r2SCAN+rVV10 predicts that the band of the Hf-N stretch of N bonded to two C and Hf (mixed with the N-C stretch of CH2 bonded to C and N; the 2nd highest in wavenumber of 3 such; one mode per cell) at the reacting site after the step O-H* + Hf(NEtMe)4 → O-Hf(NEtMe)3* + HNEtMe on alpha-cristobalite SiO₂ (101) surface carrying 4.9 × 10¹⁴ single silanols/cm² (1.6 nm² supercell) (remark: such values missed their lab check in r2SCAN+rVV10; the product may have lower forms) has a band position (harmonic approximation) of 519 cm^-1 and a harmonic frequency with H replaced by D of 466 cm^-1.